First-principles data

compound; symmetry; system; method; remark; formation energy [eV]
tetragonal BiBrO; P4/nmm; neutral O_i defect, 24-atom cell, from the pure elements; DFT-LDA; doubtful: it includes the strain energy of another functional's geometry; 0.27